Calculated properties

With DFT-r2SCAN, we obtain for MoAgCl<sub>6</sub> (molybdenum silver chloride) [R-3] (-1% uniaxial strain along [1-100]) a total magnetic moment per atom of 0.12 Bohr magnetons per atom.
Calculations on FeCoNi<sub>6</sub>B<sub>4</sub> (iron cobalt nickel boride) [Amm2] (at 4 GPa) with DFT-r2SCAN yield a total magnetic moment per atom of 0.38 Bohr magnetons per atom.
Calculations on C<sub>4</sub>H<sub>14</sub>Cl<sub>2</sub>CoN<sub>2</sub>O<sub>6</sub> [P2<sub>1</sub>/c] with DFT-HSE06 yield a total magnetic moment per atom of 0.10 Bohr magnetons per atom.
With r²SCAN+rVV10, we obtain for FeCo3Ge [Cmcm] (at 2 GPa) a total magnetic moment per atom of 1.50 Bohr magnetons per atom.
Calculations on the Ir-Mn-Al compound IrMn<sub>2</sub>Al<sub>3</sub> [P4/mmm] with DFT (LDA) yield a total magnetic moment per atom of 0.56 Bohr magnetons per atom.
With DFT-PBEsol, we obtain for the Ni-Pt-Au-Cu compound Ni<sub>3</sub>PtAu<sub>2</sub>Cu<sub>9</sub> [Cm] a total magnetic moment per atom of 0.05 Bohr magnetons per atom.
With OFR2, we obtain for C<sub>12</sub>H<sub>11</sub>Cl<sub>3</sub>CoN<sub>6</sub> [P-1] (at 0.5 GPa) a total magnetic moment per atom of 0.09 Bohr magnetons per atom.
With SCAN0, we obtain for CuFeBr<sub>2</sub>I<sub>2</sub> [P1] (+1% biaxial strain in the (010) plane) a total magnetic moment per atom of 0.00 Bohr magnetons per atom.
With SCAN+rVV10, we obtain for ReF<sub>6</sub> (rhenium fluoride) [R-3] a total magnetic moment per atom of 0.14 Bohr magnetons per atom.
Calculations on the U-Ru-Ga compound URuGa<sub>5</sub> [P4/mmm] (+3.6% shear strain between [110] and [001]) with v2-sregTM (remark: not the ground state; doubtful: the run may have ended in a false, metastable or unconverged electronic or spin state) yield a total magnetic moment per atom of 0.27 Bohr magnetons per atom.
Calculations on Sc<sub>2</sub>MnAuC (scandium manganese gold carbide) [P4/mmm] with HSE03 (remark: not the ground state; doubtful) yield a total magnetic moment per atom of 0.66 Bohr magnetons per atom.
Calculations on Fe<sub>6</sub>RuGe (iron ruthenium germanide) [P4/mmm] with DFT-r2SCAN yield a total magnetic moment per atom of 2.04 Bohr magnetons per atom.
Calculations on the Ta-Fe-Pd compound Ta<sub>3</sub>FePd [Cmme] with DFT-HSE06 yield a total magnetic moment per atom of 0.40 Bohr magnetons per atom.
With DFT-HSE06, we obtain for the Fe-Co compound Fe<sub>7</sub>Co [R-3m] a total magnetic moment per atom of 2.74 Bohr magnetons per atom.
Calculations on UNiSb<sub>2</sub> (uranium nickel antimonide) [P4/nmm] with DFT-r2SCAN (remark: not the ground state) yield a total magnetic moment per atom of 0.55 Bohr magnetons per atom.
With HSE06+D3(BJ), we obtain for HgVS<sub>2</sub> (mercury vanadium sulfide) [Pmc2<sub>1</sub>] (spins alternating (100) planes) a total magnetic moment per atom of 0.00 Bohr magnetons per atom.